Calculated properties

With AM05, we obtain for triclinic Y7RuO12 (space group P-1) (far pair) a net spin moment of the cell of 2 μB and a largest spin moment on one atom of 0.807 μB.
Calculations on Ba3Pd3GaSi2Ge6 (space group Fmm2) with BEEF-vdW (remark: doubtful: it includes the strain energy of another functional's geometry) yield a formation energy of -0.52 eV/atom.